Calculated properties

At the r²SCAN+rVV10 level, a surface Al atom (bonded to 3 O, and to As of the adsorbate; 0.2 Å above the adsorbate-free surface's top heavy atom) beside intact adsorbed AsH3 on clean (0001) face of Al2O3 in the alpha phase (adsorption density 0.73 nm⁻²) shows a bond length Al-O of 1.71 Å and a bond length Al-As (to the adsorbate) of 2.56 Å.